With r2SCAN+rVV10, we obtain for a single W adatom on Al(111) with Mn in a quarter of its top layer (remark: not checked against measurements; the adatom is metastable, as it's lower once it enters or rearranges the surface; the adatom is partly embedded, or the surface buckles under it; the added element's arrangement is assumed) an exchange diffusion barrier with a surface atom of 0.343 eV.

Calculations on Ru on W(110)-supported pseudomorphic bilayer Cu (one adatom) with r2SCAN+rVV10 (remark: not checked against measurements; the search for paths was incomplete; a lower route may have been missed; a lower site may have been missed; the adatom is metastable, as it's lower once it enters or rearranges the surface; it may sink or react before it hops; a saddle lies slightly off the traced path; the adatom is partly embedded, or the surface buckles under it; functionals disagree on its spin; the added element's arrangement is assumed) yield an exchange diffusion barrier with a surface atom of 0.324 eV.